{"compound": "CoPt5Zn4", "space_group": "P4/mmm", "method": "r2SCAN", "DOS near EF (about ±0.2 eV) [states/eV per atom]": 0.322, "spin polarisation of the electronic states near the Fermi level [%]": -29.06, "maximum spin magnetic moment on a single atom [μB]": 2.241}
{"compound": "W4Al3", "space_group": "I4/mmm", "system": "on the lattice of V4Al3", "method": "PBEsol", "calculated band gap [eV]": 0.00}
{"compound": "BiCo2F9", "space_group": "P321", "method": "optB88-vdW", "calculated band gap [eV]": 0.00}
{"compound": "C6H16ClN", "space_group": "P31c", "system": "1.5 GPa", "method": "CAM-B3LYP", "calculated band gap [eV]": 10.57}
{"compound": "B6Sr", "space_group": "Pm-3m", "method": "revPBE0", "mean atomic volume [A^3/atom]": 10.6}
{"compound": "ReS2SeSnTe", "space_group": "Cm", "system": "biaxially strained by +3% in the (010) plane, cell otherwise fixed", "method": "vdW-DF", "DOS near EF (about ±0.4 eV) [states/eV per atom]": 0.406}
{"compound": "Pb3STe2", "space_group": "Immm", "method": "GLLB-SC", "remark": "doubtful", "orientationally averaged effective hole mass (harmonic average) [m₀]": 0.154}
{"compound": "O2PbSn", "space_group": "Pmmn", "method": "rev-vdW-DF2", "median ħω of optical transitions [eV]": 2.375}